First-principles data

## Sc2Cu4SiGeC2 (No. 38)
r2SCAN results
ΔEf: -0.12 eV/atom

## Mg2VTaN4 (No. 10)
BEEF-vdW results
remark: doubtful: it includes the strain energy of another functional's geometry
ΔEf: -1.00 eV/atom

## carbon dioxide (No. 136)
WC results
remark: doubtful: it includes the strain energy of another functional's geometry
ΔEf: 0.06 eV/atom

## cadmium silicon arsenide (No. 38)
MS-B86bl results
remark: doubtful: it includes the strain energy of another functional's geometry
ΔEf: 0.03 eV/atom
lab value: CdSiAs2 (I-42d): formation enthalpy -74.5 kJ/mol

## BeAu2GeO4 (No. 82)
SevenNet-0 (machine-learned potential) results
ΔEf: -1.06 eV/atom

## Sc2LiAgTe4 (Ima2)
WC results
remark: doubtful: it includes the strain energy of another functional's geometry
ΔEf: -0.96 eV/atom

## ZrPt6Ag (P4/mmm)
MS-PBEl results
ΔEf: -0.56 eV/atom

## MgGeH6 (R-3)
RPA@r2SCAN results
remark: doubtful: it includes the strain energy of another functional's geometry
ΔEf: 0.20 eV/atom

## CdSbP (No. 5)
LAK results
remark: doubtful: it includes the strain energy of another functional's geometry
ΔEf: -0.07 eV/atom

## Sc2In2Al3Sb7 (Cm)
PET-OMat-S (machine-learned potential) results
remark: doubtful: it relaxed to a cell whose proportions differ from the given one's by over 8%
ΔEf: -0.15 eV/atom

## LiBa2CuAs2 (P-6m2)
PET-OMat-S (machine-learned potential) results
ΔEf: -0.85 eV/atom

## Hf2Mn3Ru (No. 166)
PBEsol results
ΔEf: -0.33 eV/atom

## Sr2AuAl (No. 160)
HSE06 results
remark: doubtful: it includes the strain energy of another functional's geometry
ΔEf: -0.46 eV/atom

## Ca4AgPd3Zn2 (C2)
PET-OMat-S (machine-learned potential) results
ΔEf: -0.59 eV/atom

## Ba2CdO3 (No. 139)
PBEsol results
remark: doubtful: two programs disagree under PBEsol
ΔEf: -2.07 eV/atom

## PbLaFeSnO6 (Pc)
vdW-DF-cx results
remark: not the ground state; doubtful: it includes the strain energy of another functional's geometry
ΔEf: -2.13 eV/atom

## CaBeAsH (No. 156)
HSE06 results
ΔEf: -0.82 eV/atom

## Hf4N (No. 64)
PBEsol results
ΔEf: -0.85 eV/atom

## Zr4NiPt3Ge4 (No. 6)
r2SCAN-L results
remark: doubtful: it includes the strain energy of another functional's geometry
ΔEf: -0.91 eV/atom

## MnRh2Cd4 (No. 123)
r2SCAN results
ΔEf: -0.08 eV/atom

## Ag6SbPTe6 (No. 160)
MS2 results
remark: doubtful: it includes the strain energy of another functional's geometry
ΔEf: 0.02 eV/atom

## PtPdSi4 (No. 166)
SCAN+rVV10 results
ΔEf: -0.41 eV/atom

## Pb8S5SeTe2 (No. 10)
MACE-MPA-0 (machine-learned potential) results
ΔEf: -0.49 eV/atom

## Zr5Zn4Al (No. 123)
r2SCAN results
ΔEf: -0.34 eV/atom

## FePtPdCo (No. 119)
SevenNet-l3i5 (machine-learned potential) results
ΔEf: -0.08 eV/atom

## yttrium disulfide (No. 12)
HSE06 results
ΔEf: -1.97 eV/atom

## Ni4P2O9 (No. 62)
PBEsol results
remark: doubtful
ΔEf: -1.37 eV/atom

## W3MoSe4Te4 (Cm)
optB88-vdW results
remark: doubtful: it includes the strain energy of another functional's geometry
ΔEf: -0.26 eV/atom

## Sn3Ge7Pb6 (No. 160)
MACE-MPA-0 (machine-learned potential) results
ΔEf: 0.21 eV/atom

## Co2CuAl (No. 123)
MACE-MPA-0 (machine-learned potential) results
ΔEf: -0.15 eV/atom

## SrCdH4F8 (F222)
LDA results
remark: doubtful: it includes the strain energy of another functional's geometry
ΔEf: -2.49 eV/atom

## NbMnAl (No. 194)
r2SCAN results
remark: doubtful
ΔEf: -0.27 eV/atom